DFT results

MoZn7 (Fm-3m), r2SCAN-relaxed structure
functional: r²SCAN + SOC
mean Fermi velocity vF: 6.54 ×10⁵ m/s

LaPd2In (P6_3/mmc), r2SCAN-relaxed structure
functional: r²SCAN + SOC
mean Fermi velocity vF: 6.38 ×10⁵ m/s

LaRh (Cmcm), geometry optimized at the r²SCAN level, axis convention a < c < b
functional: HSE
mean Fermi velocity vF: 6.43 ×10⁵ m/s

SrNiGe2 (Cmcm), r²SCAN geometry, c < a < b setting
functional: r²SCAN + SOC
mean Fermi velocity vF: 5.77 ×10⁵ m/s

cubic SiP2, r2SCAN-relaxed structure
functional: LAK
mean Fermi velocity vF: 4.79 ×10⁵ m/s

CaSn (Cmcm), r²SCAN geometry, c < a < b setting
functional: r²SCAN
mean Fermi velocity vF: 5.47 ×10⁵ m/s

Pd5ZnP (P4/mmm), r2SCAN-relaxed structure
functional: LAK
mean Fermi velocity vF: 7.00 ×10⁵ m/s

TaRuB (Pmma), r2SCAN-optimized geometry with lattice parameters b < c < a
functional: r²SCAN + SOC
mean Fermi velocity vF: 3.52 ×10⁵ m/s